First-principles data

tetragonal BaPt2S3 in P4_12_12 | DFT-r2SCAN | strongest infrared line wavenumber: 331 cm-1 | intensity of the strongest infrared line: 149 km/mol | IR intensity summed over all modes: 757 km/mol | highest polar LO phonon frequency: 427 cm-1